First-principles data

Q: What does optB88-vdW give for rhombohedral HfYN2 (R-3m)?
A: The cell volume per atom is 12.9 Å³ per atom.